Calculated properties

gaseous OH⁻, singlet, anion of: hydroxyl radical by ωB97X-D3(BJ) -> O partial atomic charge (Hirshfeld) -0.94 e, H partial atomic charge (Hirshfeld) -0.06 e
gaseous OCH2CF3⁺, singlet, rearranged, cation of: 2,2,2-trifluoroethoxyl radical by ωB97X-D3(BJ) -> O partial atomic charge (Hirshfeld) 0.00 e, minimum Hirshfeld charge on a single F atom 0.00 e, maximum F partial atomic charge (Hirshfeld) 0.01 e